First-principles data

As measured, Al2SiO4F2 (Pnma) has a refractive index of 1.62 (topaz, at 589 nm, mean index) and a size of the birefringence of 0.01 (topaz, white/blue gem). When Al2SiO4F2 (Pnma, No. 62) is calculated with r²SCAN shifted to the HSE06 gap, the refractive index in the long-wavelength limit is 1.58, the electronic contribution to the dielectric constant is 2.49, the 589 nm refractive index is 1.59, the double refraction at long wavelengths is 0.014, the birefringence (λ = 589 nm) is 0.014 and the Abbe number Vd is 110.
We ran r2SCAN on Ti6Sn2P (P-62m) and found that its imaginary dielectric function ε2 (interband only) at 3 eV is 15 and its imaginary dielectric function ε2 (interband only) at 5 eV is 11.
When Zr2TaAl (Pmmm, No. 47) is calculated with r2SCAN, the average atomic basin volume of zirconium from Bader analysis is 16.9 Å3, the average atomic basin volume of tantalum from Bader analysis is 24.8 Å3 and the average atomic basin volume of aluminum from Bader analysis is 21.4 Å3.
We ran r2SCAN on CaCuGa2Al (I-4m2, No. 119) and found that its absolute value of the nuclear quadrupole coupling constant of copper is 4.22 MHz, its highest NQR transition frequency for Cu is 2.11 MHz, its electric field gradient (EFG) Vzz at gallium nuclei is 2.12 ×10²¹ V/m², its asymmetry parameter η of the Ga EFG tensor is 0.29, its absolute value of the nuclear quadrupole coupling constant of gallium is 8.75 MHz and its highest NQR transition frequency for Ga is 4.43 MHz.
We ran r2SCAN on NdAuIn (P-62m, No. 189) and found that its electric field gradient (EFG) Vzz at indium nuclei is -4.94 ×10²¹ V/m², its asymmetry parameter η of the In EFG tensor is 0.70, its absolute value of the nuclear quadrupole coupling constant of indium is 92.2 MHz and its highest NQR transition frequency for In is 14.7 MHz.
When C16H17NO4SZn (P2_1, No. 4) is calculated with r²SCAN+rVV10 shifted to the HSE06 gap, the b-axis refractive index at 589 nm is 1.71, the refractive index at 589 nm in a direction 37° from the a axis is 1.86 and the principal refractive index at 589 nm (axis inclined 19° to c) is 2.07.
When FeGa3 (P4_2/mnm, No. 136) is calculated with r²SCAN shifted to the HSE06 gap, the computed excess of the optical onset over the energy gap is 0.62 eV, the threshold energy for direct absorption of 10 per micrometer is 1.68 eV, the direct contribution to the absorption coefficient at 589 nm is 21 per μm and the ideal solar cell efficiency for a 0.5 μm thick absorber with direct absorption only is 15.9 %.
We ran r²SCAN+rVV10 on Sr2PdSi (R3m) (remark: metallic, and in good metals electrons carry most of the heat) and found that its ratio of bulk to shear moduli (K/G) is 2.54, its speed of sound (longitudinal) is 3.18 km s⁻¹, its shear-wave speed cs is 1.61 km s⁻¹, its average acoustic velocity is 1.81 km s⁻¹, its ΘD is 168 K and its lower limit of lattice thermal conductivity is 0.35 W/mK.
When ordered CdTe0.25Se0.75 (Pmm2, No. 25) is calculated with r²SCAN+rVV10, the density-of-states mass of conduction electrons is 0.093 mₑ, the effective density of states for electrons at room temperature is 7.1e+17 per cm³, the ΔE to next CB is 2.05 eV, the hole mass is 0.50 mₑ, the hole DOS effective mass is 1.3 mₑ and the VB effective density of states at room temperature is 3.9e+19 per cm³.
We ran r2SCAN on BeZnSi2P4 (I-4, No. 82) and found that its mean Bader charge on beryllium atoms is 1.61 e, its mean Bader charge on zinc atoms is 0.64 e, its mean Bader charge on silicon atoms is 2.13 e and its mean Bader charge on phosphorus atoms is -1.63 e.
When C9H9Cl2NO (P-1, No. 2) is calculated with r²SCAN+rVV10, the absolute value of the nuclear quadrupole coupling constant of nitrogen is 6.54 MHz and the highest NQR transition frequency for N is 6.03 MHz.
We ran r²SCAN+rVV10 on RaLaCl4 (C2/c, No. 15) and found that its PDOS(EF) of radium 6d orbitals per eV per atom of Ra is 0.010, its PDOS(EF) of lanthanum 5d orbitals per eV per atom of La is 0.18, its PDOS(EF) of lanthanum 4f orbitals per eV per atom of La is 0.14 and its PDOS(EF) of chlorine 3p orbitals per eV per atom of Cl is 0.002.
We ran r²SCAN shifted to the HSE06 gap on Bi2PdO5 (Pnma, No. 62) and found that its refractive index at 589 nm for light polarized along a is 2.83, its b-axis refractive index at 589 nm is 2.33 and its c-axis refractive index at 589 nm is 2.79.
When Au3Sn2Bi3 (Cmcm, No. 63) is calculated with r²SCAN+rVV10, the density of states at the Fermi level is 0.39 per eV per atom.
When La4NSe2S (P2/m, No. 10) is calculated with r²SCAN+rVV10, the imaginary dielectric function ε2 (interband only) at 3 eV is 2.7 and the imaginary dielectric function ε2 (interband only) at 5 eV is 5.8.
We ran r2SCAN on HfTaFe2 (P4/mmm, No. 123) and found that its largest on-site spin moment (sphere-integrated) is 1.40 Bohr magnetons.